First-principles data

crystal; symmetry; system; theory; remark; γ_surf [J/m²]; lab value
Cu5Zn2Al; I4/mmm; (100) surface, 5.6 Å film; HSE12s; doubtful: it includes the strain energy of another functional's geometry; 1.3; -
CaSiN2; I-42d; (110) surface, 5.5 Å film; HSEsol; doubtful: it includes the strain energy of another functional's geometry; 1.7; -
Cs3K2AgSb2; R-3m; (10-10) surface, 8.9 Å film; PBEsol; -; 0.4; -
zincblende indium phosphide(110) surface; -; 6.2-Å-thick slab; HSE12s; doubtful: it includes the strain energy of another functional's geometry; 0.8; surface energy 0.86 J/m² (single crystal, (110) face, indentation bend fracture)